Calculated properties

Compound & Symmetry & System & observed & Theory & Remark & Result \\
\hline
orthorhombic Ca2HgO3 & No. 71 & - & - & DFT (LDA) & doubtful & hole effective mass mh* harmonically averaged over directions 1.036 mₑ \\
orthorhombic Hg3ZnSe4 & No. 38 & +1% biaxial strain in the (100) plane & - & Stillinger-Weber (force field) & - & E(ε) − E(0) 1.500 meV/atom; average in-plane stress (tensile positive) 0.898 GPa \\
RuCu3Al6 & P3m1 & +1.2% shear strain between [1-100] and [0001] & - & hybrid DFT (HSE06) & - & density of states N(E) averaged over approximately EF ± 0.2 eV 0.168 states/eV per atom; E(ε) − E(0) 0.522 meV/atom; shearing stress 0.916 GPa \\
tetragonal Mg2TeSO8 & No. 115 & - & - & hybrid DFT (HSE06) & - & atomic volume 23 A^3/atom \\
IrRh2Co2Cu3 & Fmmm & - & - & MACE-MPA-0 (machine-learned potential) & - & bulk modulus K 194 GPa \\
orthorhombic NaAcPb2S4 & No. 22 & - & - & BEEF-vdW & - & computed energy gap 1.3 eV \\
orthorhombic Ga5N2P2As & No. 44 & - & - & hybrid DFT (HSE06) & doubtful & hole effective mass mh* harmonically averaged over directions 0.269 mₑ \\
rhombohedral InAlPSb & No. 160 & - & - & PET-OMat-S (machine-learned potential) & - & atomic volume 28 A^3/atom \\
tetragonal TiCu2Zn & No. 123 & on the lattice of MnCu2Zn & - & HSE12s & - & density of states N(E) averaged over approximately EF ± 0.4 eV 0.574 states/eV per atom \\
tetragonal Zr8Nb & No. 139 & - & - & BEEF-vdW & - & density of states N(E) averaged over approximately EF ± 0.2 eV 1.695 states/eV per atom \\
NaCl-type SnTe & - & +1.5% uniaxial strain along [111], other dimensions held & unstrained SnTe (Fm-3m): refractive index 6.5 (at 1000 nm, 298 K) & DFT-PBEsol & - & optical reflectivity at a wavelength of 589 nm 72.94 %; refractive index n (λ = 589 nm) 3.208; extinction coefficient k at 589 nm 5.452; refractive index n (λ = 193 nm) 1.474; extinction coefficient k at 193 nm 2.122 \\
B2 TiRu & Pm-3m & - & - & v2-sregTM & - & density of states N(E) averaged over approximately EF ± 0.2 eV 0.244 states/eV per atom; Fermi velocity averaged over the Fermi surface 7.173 10⁵ m/s \\
D022 VPt3 & No. 139 & +0.75% biaxial strain in the (100) plane & unstrained VPt3 (phase not stated): ordered moment 1 μB (for V, 1.7 K, atomically ordered) & DFT (r2SCAN) & - & density of states N(E) averaged over approximately EF ± 0.2 eV 0.762 states/eV per atom; Fermi velocity averaged over the Fermi surface 4.010 10⁵ m/s; spin polarisation of the electronic states near the Fermi level 42.82 %; largest atomic spin magnetic moment 1.310 μ_B; E(ε) − E(0) 1.669 meV/atom; average in-plane stress (tensile positive) 2.462 GPa \\
rhombohedral Pt2Au3 & No. 166 & at 8 GPa & - & DFT-PBEsol & - & density of states N(E) averaged over approximately EF ± 0.2 eV 0.434 states/eV per atom \\
rhombohedral Y3Hg2Al7 & No. 166 & - & - & DFT (r2SCAN) & - & calculated density 5.901 g cm⁻³; nearest-neighbor distance averaged over all atoms 2.835 Å; lattice constant a 5.606 Å; length of lattice vector c 26.57 Å; average distance from the Hg site to its 6 nearest neighbors 2.809 Å \\
orthorhombic FeCoSi & No. 62 & +2.4% biaxial strain in the (010) plane & - & DFT (LDA) & - & density of states N(E) averaged over approximately EF ± 0.4 eV 1.290 states/eV per atom; spin polarisation of the electronic states near the Fermi level -17.96 %; largest atomic spin magnetic moment 0.641 μ_B \\
monoclinic H3CdSCl3 & No. 6 & - & - & HLE16 & doubtful & hole effective mass mh* harmonically averaged over directions 2.275 mₑ \\
trigonal Li2AgF3 & No. 164 & - & - & hybrid DFT (HSE06) & - & atomic volume 10 A^3/atom \\
AgAlGeS4 & I-4 & - & - & SCAN0 & - & computed energy gap 4.1 eV \\
Pd & Fm-3m & - & transverse speed of sound 1900 m/s (fcc), Debye temperature 283 K (fcc, 0 K, calorimetric) & DFT (LDA) & - & polycrystalline shear wave velocity 2.143 km s⁻¹; elastic-constant Debye temperature TD 297.6 K \\
cubic SrTaO3 & - & +4.5% biaxial strain in the (110) plane & - & LDA (VWN) & - & density of states N(E) averaged over approximately EF ± 0.2 eV 0.245 states/eV per atom \\
MgCd4Zn3S8 & P3m1 & -1.6% uniaxial strain along [0001] & - & DFT-PBEsol & - & me* 0.15 mₑ \\
tetragonal FePtPdMn & No. 119 & - & - & DFT-PBEsol & - & lattice constant a 3.866 Å; length of lattice vector c 7.256 Å; calculated density 12.62 g cm⁻³; nearest-neighbor distance averaged over all atoms 2.651 Å \\
Sb2AlNAs2 & P-3m1 & - & - & PET-OMAD-S (machine-learned potential) & - & atomic volume 19 A^3/atom \\